{"compound": "La4Pt2O", "space_group": "I4/mmm", "method": "DFT-r2SCAN", "elastic constant (C11) [GPa]": 111, "elastic constant (C12) [GPa]": 58.3, "elastic constant (C13) [GPa]": 63.3, "elastic constant (C33) [GPa]": 144, "elastic constant (C44) [GPa]": 0.5, "elastic constant (C66) [GPa]": 31.8}